At the SevenNet-l3i5 (machine-learned potential) level, In2CuCo in #123 (remark: not the ground state; doubtful: it relaxed to a cell whose proportions differ from the given one's by over 8%) shows an elastic tensor component C44 of 25.64 GPa. At the revPBE level, 2H-gallium antimonide shows an elastic tensor component C44 of 24.05 GPa, a Hill-averaged Poisson ratio of 0.226, a Vickers hardness HV from an empirical formula of 4.237 GPa, a polycrystalline P-wave velocity of 3.954 km s⁻¹, a speed of sound (shear waves, polycrystal) of 2.352 km s⁻¹ and a Debye temperature from elastic wave velocities of 245.9 K. Experiment gives GaSb (F-43m) a microindentation hardness of 4.48 GPa, a longitudinal speed of sound of 4.26 km/s (298 K), a transverse speed of sound of 2.52 km/s and a Debye temperature of 265 K. Experiment gives GaSb (zincblende, F-43m) a Poisson's ratio of 0.31. According to PET-OMat-S+D3(BJ) (machine-learned potential), MoV2WO10 in #81 has an elastic tensor component C44 of 29.19 GPa, a Hill-averaged Poisson ratio of -0.008, a polycrystalline P-wave velocity of 3.780 km s⁻¹, a speed of sound (shear waves, polycrystal) of 2.683 km s⁻¹ and a Debye temperature from elastic wave velocities of 362.4 K. At the EAM (force field) level, Ni9Fe in #187 shows an elastic tensor component C44 of 50.08 GPa. At the SevenNet-l3i5+D3(BJ) (machine-learned potential) level, Cd2AsBr in #160 (remark: doubtful: the cell is unstable against strain in DFT) shows an elastic tensor component C44 of 2.94 GPa, a Hill-averaged Poisson ratio of 0.399, a polycrystalline P-wave velocity of 2.762 km s⁻¹, a speed of sound (shear waves, polycrystal) of 1.133 km s⁻¹ and a Debye temperature from elastic wave velocities of 122.0 K. At the PET-MAD-S 1.6 (machine-learned potential) level, niobium phosphide (NbP) in #187 shows an elastic tensor component C44 of 165.8 GPa. According to MACE-MPA-0+D3(BJ) (machine-learned potential), Pb2TiSnO6 in P4/mmm has an elastic tensor component C44 of 82.53 GPa. At the MACE-MPA-0 (machine-learned potential) level, CuCa2SbO4 in #123 shows an elastic tensor component C44 of 11.31 GPa and a Hill-averaged Poisson ratio of 0.324. According to PET-OMat-S (machine-learned potential), Sc4C3 in #166 has an elastic tensor component C44 of 53.81 GPa, a Hill-averaged Poisson ratio of 0.346, a polycrystalline P-wave velocity of 7.344 km s⁻¹, a speed of sound (shear waves, polycrystal) of 3.565 km s⁻¹ and a Debye temperature from elastic wave velocities of 472.3 K. At the MACE-MPA-0 (machine-learned potential) level, Cd4MgO5 in #160 shows an elastic tensor component C44 of 16.25 GPa. At the SevenNet-l3i5 (machine-learned potential) level, Ge2ZrHfO6 in #123 shows an elastic tensor component C44 of 35.81 GPa, a Hill-averaged Poisson ratio of 0.336, a polycrystalline P-wave velocity of 6.278 km s⁻¹, a speed of sound (shear waves, polycrystal) of 3.124 km s⁻¹ and a Debye temperature from elastic wave velocities of 433.6 K. At the LDA level, dicobalt phosphide (Co2P) in #225 shows an elastic tensor component C44 of 93.31 GPa, a Hill-averaged Poisson ratio of 0.305, a polycrystalline P-wave velocity of 7.467 km s⁻¹, a speed of sound (shear waves, polycrystal) of 3.954 km s⁻¹ and a Debye temperature from elastic wave velocities of 595.1 K.